HSE06 run on substitutional defect Mn_Zr in an unsupported 1T-ZrS₂ sheet one monolayer thick finished: highest thermodynamically stable charge state = 2 e, q_min (stable charge states) = -2 e
DD-PBE0 on HSE06 geometries run on alpha-quartz SiO2 (P3221), C on Si's site next to interstitial O, charge +1, spin 1/2, about C1 symmetry, nucleus: Si with 4 O at 1.59 to 1.71 Å, 2.44 Å from the atom with the most spin (remark: the isotropic part lacks core polarization) finished: isotropic part of the ²⁹Si hyperfine tensor = 8.84 MHz, b(²⁹Si) (A∥ = a + 2b) = -0.62 MHz